Q: What does HSE06 give for La on Sr's site in Ba4SrO5 [I4/m]?
A: The E(1+/0) - E_VBM is 3.49 eV and the E_CBM - E(1+/0) is 0.00 eV.

Q: What does r2SCAN+rVV10 give for Ca2LaN2 [R-3m]?
A: The cell volume per atom is 22.0 Å3/atom.

Q: What does r2SCAN with HSE06 band edges give for Ba_Sr in ordered Ba0.5Sr0.5O [R-3m]?
A: The N_unpaired (q = +1) is 1 and the N_unpaired (q = 0) is 0.00.

Task: estimate the HSE06 result for the H_i-V_C complex in diamond (carbon).
Answer: E_b for p-type limit, E_F = E_v (positive if bound) 4.13 eV, E_b for E_F = E_v + E_g/2 (positive if bound) 6.03 eV and E_b for neutral defects (positive if bound) 6.15 eV